First-principles data

GeSi5 [No. 13] / DFT (r2SCAN) / formation energy: 0.00 eV/atom
ZnPt6Fe [No. 123] / DFT-PBEsol / density of states within about 0.2 eV of the Fermi level: 0.814 states/eV per atom / spin polarisation near the Fermi level: 2.33 % / largest spin moment on one atom: 3.160 μB / orbital moment of the most magnetic element: 0.033 μB
C14H24Sn2 [No. 12] / r2SCAN+rVV10+SOC (remark: doubtful) / electron effective mass: 2.50 m_e
Co5IrMo2 [No. 38] / DFT (r2SCAN) / reflectance at 589 nm: 67.80 % / refractive index at 193 nm: 0.958
CaS2 [Pna21] / hybrid DFT (HSE06) / density: 2.528 g/cm³ / mean distance to the nearest neighbour: 2.343 Å / lattice constant a: 8.574 Å / lattice constant b: 4.356 Å / lattice constant c: 7.331 Å / mean distance from the S site to its first shell of neighbours: 2.100 Å
NiPt6ReMn [No. 42] / PET-OMat-S (machine-learned potential) / shear modulus (Hill average): 92.72 GPa / Young's modulus (Hill average): 244.2 GPa / Poisson's ratio (Hill average): 0.317 / longitudinal speed of sound in a polycrystal: 4.306 km/s / transverse speed of sound in a polycrystal: 2.230 km/s / elastic Debye temperature: 304.4 K
Sn2AgAuCo [No. 156], ferromagnetic (10-11) sheets with alternating magnetization / DFT-PBEsol / density: 10.74 g/cm³ / mean distance to the nearest neighbour: 2.666 Å
Ru2Mn [P-3m1], on the lattice of Fe2Mn / hybrid DFT (HSE06) / density of states within about 0.2 eV of the Fermi level: 0.586 states/eV per atom / spin polarisation near the Fermi level: -26.47 % / largest spin moment on one atom: 3.168 μB
C2H2N4O12 [No. 14] / HSE06+D3(BJ) / calculated smallest direct gap: 5.937 eV / hole mass (harmonic mean over directions): 3.542 m_e
CdZn2BiSb [P-3m1] / DFT-PBEsol / calculated band gap: 0.00 eV
Ag5Pd4 [No. 71] / HSEsol / density of states within about 0.2 eV of the Fermi level: 0.231 states/eV per atom
Sc2CF2 [No. 166] / r2SCAN+D3(BJ) (remark: doubtful) / hole mass (harmonic mean over directions): 1.071 m_e